* hydroxylated β-Ga2O3(010), with 5.8 terminal OH and 5.8 bridging OH per nm², Sn atom (in C4H12N2Sn; bonded to 2 N, and to 4 O of the surface) of the adsorbed product of the step O-H* + O-Sn(NMe2)3* → (O)2Sn(NMe2)2* + HNMe2 (earlier: Sn(NMe2)4 binds at O-H and loses NMe2 as HNMe2), coverage 0.73 per nm²: PBEsol ΔSCF on r2SCAN+rVV10 geometries (remark: its lab check passed, but had no case like this; its calibration, in a metal, may not carry over; the product may have lower forms) binding energy E_b of the tin 3d5/2 level with respect to the vacuum level of the surface without adsorbates (calibrated to one measured line) 490.85 eV